r2SCAN+rVV10 gives a single Cu atom adsorbed on the Pt(111) surface at 1/4 ML C coverage (remark: the program warned about an electronic state; the added element's arrangement is assumed) a d$_{min}$(adatom–C) at the saddle point of the lowest-energy hopping path of 2.02 Å, an adatom z coordinate at the saddle point of the easiest hop, with the clean surface's topmost atom at z = 0 of 1.02 Å, a Bader partial charge at the lowest-barrier hop's transition state of 0.55 e and a magnitude of the adatom's Hirshfeld spin moment at the transition state of the lowest-barrier hop of 0.00 μ_B.